Calculated properties

H_O (one H on an O site) in amorphous In-Ga-Mg oxide with In:Ga:Mg = 1:1:1 (charge +1, with H bonded to In at 1.78 Å, and 2.57 Å from the nearest O) was studied in DFT-r2SCAN (remark: a learned potential made the glass; this method's wavenumbers just missed their lab check), where its harmonic ν_max of H equals 1562 cm-1 and its H Bader charge equals -0.44 e.

Within PBEsol on HSE06 geometries, a substitutional Tc impurity at the Ti site in rutile TiO2 (space group P4_2/mnm) (charge +2, spin 1/2, about C2 symmetry, nucleus: Ti with 6 O at 1.93 to 2.07 Å, 3.63 Å from the atom with the most spin, mean of 4 alike) (remark: not checked against measurements) is found to have a C_Q(⁴⁷Ti) of -19.9 MHz.